| Crystal | Space group | Theory | Remark | Result |
|---|---|---|---|---|
| monoclinic Hg₃UCl₆ | No. 15 | r²SCAN+rVV10 | - | formation enthalpy -1.4 eV atom⁻¹ |
| CaYAuZn | F-43m | DFT (r2SCAN) | - | Im ε_inter at ħω = 0.5 eV 103; Im ε_inter at ħω = 0.75 eV 31; Im ε_inter at ħω = 1 eV 11; Im ε_inter at ħω = 1.25 eV 7.1; Im ε_inter at ħω = 1.5 eV 6.6; Im ε_inter at ħω = 2 eV 6.9 |
| cubic ScZrNiZn | No. 216 | DFT (r2SCAN) | - | stiffness coefficient c11 158 GPa; stiffness coefficient c12 89.0 GPa; stiffness coefficient c44 46.0 GPa |
| orthorhombic Zr₂SeS₂ | No. 71 | DFT (r2SCAN) | - | average volume per atom 22 Å³/atom |
| orthorhombic VWCr | No. 63 | DFT (r2SCAN) | - | Im ε_inter at ħω = 0.5 eV 73; Im ε_inter at ħω = 0.75 eV 56; Im ε_inter at ħω = 1 eV 43; Im ε_inter at ħω = 1.25 eV 37; Im ε_inter at ħω = 1.5 eV 31; Im ε_inter at ħω = 2 eV 27 |
| tetragonal BaPd₄Si₄ | No. 87 | DFT (r2SCAN) | - | G 41.2 GPa; Young's modulus E 110 GPa; Poisson's ratio σ 0.34; calculated density 6.81 g/cm3; bulk modulus 115 GPa; A^U 1.6 |
| Sc6Pd5Au | Cmmm | DFT (r2SCAN) | - | stiffness coefficient c11 176 GPa; stiffness coefficient c12 88.7 GPa; stiffness coefficient c13 97.8 GPa; stiffness coefficient c22 174 GPa; stiffness coefficient c23 96.6 GPa; stiffness coefficient c33 164 GPa |
| Cs2NiH6 | Fm-3m | r²SCAN+SOC | - | spin-orbit split-off energy 0.12 eV; VB spin splitting 0.00 meV; linear-in-k valence-band spin-splitting parameter 0.00 eV Å; CB spin splitting 0.00 meV; k-linear conduction-band spin-splitting coefficient 0.00 eV Å |
| monoclinic Cd₂CoO₄ | No. 14 | r²SCAN+U | - | E(VB) − E(VB−1) in the spin channel of the valence-band maximum 0.00 eV |
| rhombohedral FrSmO₂ | No. 166 | DFT (r2SCAN) | 4f levels left out | energy above the convex hull 2 meV per atom; calculated density 8.28 g/cm3; formation energy E_f calculated with spin–orbit coupling (SOC) -2.721 eV atom⁻¹ |
| TlHgSnBr5 | C2/c | r²SCAN+rVV10 | - | average volume per atom 35 Å³/atom |
| Zn15In | P-6m2 | DFT (r2SCAN) | - | distance between nearest zinc atoms 2.59 Å; nearest-neighbour Zn–In distance 2.61 Å |